Calculated properties

According to GGA-PBEsol, AlCuNiZr [P-6m2] (remark: without LO-TO splitting) has a highest optical phonon frequency at Γ of 342 cm-1.
At the GGA-PBEsol level, neutral antisite Al on the Zn sublattice (Al_Zn) in Al2ZnCu4Ti [P4/mmm] (32-atom cell, μi = μi(pure element)) shows a defect formation enthalpy ΔHf of -0.27 eV.
According to rigid-ion Morse (force field), Zn3MgGe2Si2O12 [P1] has a bulk elastic modulus of 63 GPa.
According to HSE, mercuric cyanamide [P2_1/c] has a calculated largest spacing between adjacent energy levels near the Fermi level of 3.245 eV and a calculated energy of the lowest unoccupied state relative to the highest occupied state of 3.245 eV.